Simulation summary

Hf2N4TiZr in Pmmm, #47, C at the N position (next to 4 Hf and 2 Ti), 25% C doping by PBE → electronic DOS in a window of about ±0.4 eV centered on the Fermi energy 0.311 states/eV per atom